According to r2SCAN meta-GGA, Ag2 Au10 Ca1 in #69 has a mean Bader charge on calcium atoms of 1.54 e, a mean Bader charge on silver atoms of 0.17 e and a mean Bader charge on gold atoms of -0.19 e. According to r2SCAN meta-GGA, hexagonal Y2O3 in #164 has an elastic stiffness constant C11 of 262 GPa, an elastic stiffness constant C12 of 149 GPa, an elastic stiffness constant C13 of 101 GPa, an elastic stiffness constant C33 of 183 GPa, an elastic stiffness constant C44 of 88.2 GPa and an elastic stiffness constant C14 of 52.7 GPa. According to r2SCAN meta-GGA, Ca1 S8 Y6 in #225 has a dip position in the reflection spectrum of 500 nm and a reflectivity at the dip wavelength of 3 %. According to r2SCAN meta-GGA, As2 Co1 in #14 has a conduction-band effective mass of 0.89 mₑ. At the r2SCAN meta-GGA level, Ga3 Ir2 Sr4 in #12 shows a density of states at the Fermi level of 0.51 per eV per atom. According to r2SCAN meta-GGA, MnPd5In2 in Fmmm has a first-neighbor distance r(Pd–In) of 2.76 angstrom, a first-neighbor distance r(Mn–Pd) of 2.78 angstrom and a Pd–Pd nearest-neighbor distance of 2.78 angstrom. At the r2SCAN meta-GGA level, ordered NbW2.5Mo2.5 in #12 shows an average Bader volume of Nb of 13.7 Å^3, an average Bader volume of W of 17.4 Å^3 and an average Bader volume of Mo of 15.7 Å^3. According to r2SCAN meta-GGA, Pt2 Sc1 Si3 in #12 has a reflectivity at 450 nm of 49 %, a reflectivity at 550 nm of 49 %, a reflectivity at 633 nm of 50 % and a reflectivity at 650 nm of 51 %. At the r2SCAN + spin-orbit coupling level, Li1 Mo1 O4 Tl1 in #8 shows a spin splitting ΔE_VB of 18 meV, a conduction band spin-splitting energy of 51 meV and a spin-splitting parameter α of the conduction band of 0.38 eV Å. According to r2SCAN meta-GGA, Cr2 Ga1 O8 Rb1 in #12 has a mean Bader charge on rubidium atoms of 0.91 e, a mean Bader charge on gallium atoms of 2.10 e, a mean Bader charge on chromium atoms of 2.22 e and a mean Bader charge on oxygen atoms of -0.93 e. According to r2SCAN+U+rVV10, Cl10 Co1 W2 in #9 has a m_h at 3° to the (100) plane normal of 3.1 mₑ and a m_h* (3° from c) of 16 mₑ. According to r2SCAN+rVV10 shifted to the HSE06 gap, wurtzite CdSe in #186 has a zero-frequency electronic refractive index of 2.47, a clamped-ion dielectric permittivity ε(∞) of 6.08, an index of refraction at 589 nm of 2.67, a Δn(λ → ∞) of 0.010, a 589 nm birefringence of 0.032 and a direct absorption edge (α = 1 μm⁻¹) of 1.62 eV. In the lab, it shows a refractive index of 2.45, an electronic permittivity of 6.1 (wurtzite, averaged) and a size of the birefringence of 0.0195 (single crystal, at 2600 nm). At the r2SCAN meta-GGA level, Al1 Ga2 La2 in #12 (remark: metallic, and in good metals electrons carry most of the heat) shows a B/G of 1.94, a v_l of 4.06 km/s, a shear wave velocity of 2.25 km/s, an average acoustic velocity of 2.50 km/s, a characteristic Debye temperature Θ of 254 K and a minimum phonon thermal conductivity of 0.55 W/m·K. At the r2SCAN+rVV10 level, Y6Si2SbSe3 in C2/m shows a n(Sb 5p) per atom summed over filled states of 3.9, a normalized first moment of the occupied Sb 5p projected density of states about E_F of -2.69 eV, a n(Se 4p) per atom summed over filled states of 4.7 and a normalized first moment of the occupied Se 4p projected density of states about E_F of -4.46 eV. According to r2SCAN meta-GGA, the 193Ir Mössbauer spectrum of In3 Ir1 Sc3 Si2 in #189 has an Ir Mössbauer shift δ (w.r.t. Ir metal) of 0.18 mm/s. At the r2SCAN meta-GGA level, Ag13 In2 in #2 shows an electric field gradient V_zz at In of 2.02 ×10²¹ V/m², an EFG asymmetry parameter η at the In site of 0.49, a size of the In NMR quadrupolar coupling C_Q of 37.8 MHz and a highest In NQR frequency of 6.17 MHz.